First-principles data

Pd3FeZn2 (space group P4/mmm) by HSE06 (remark: doubtful: the run may have ended in a false, metastable or unconverged electronic or spin state) → D(E) averaged from about 0.2 eV below to about 0.2 eV above EF 0.217 states/eV per atom, spin polarization near the Fermi level -16.87 %
Ba₄Pd₃PtTe₄ (space group C2, #5) by SevenNet-l3i5 (machine-learned potential) → ΔEf -1.21 eV atom⁻¹
GaAl₃N₃As (space group Cm, #8) by r²SCAN → lowest optical-branch frequency at the BZ center (negative for an imaginary mode) 112.7 cm-1
Ru₂Pt (space group C2/c, #15) by r²SCAN → e-ph coupling constant 0.554, mean free path of electrons at 300 K 4.193 nm
ScSn3C3N (space group Pm) by HSE06 → average of the 4 shortest interatomic distances from the Sc site 2.183 Å
Zr₆SnSi (space group Pm3̄, #200) by PBEsol → longitudinal wave speed cL in a polycrystal 4.947 km s⁻¹, speed of sound (shear waves, polycrystal) 2.489 km s⁻¹, Debye temperature derived from elastic moduli 303.7 K
xenotime-type lutetium orthoarsenate, at 6 GPa by r2SCAN+SOC → calculated bandgap energy 4.67 eV
germanium(IV) sulfide (space group Fdd2, #43) by r²SCAN → ε(0) 6.2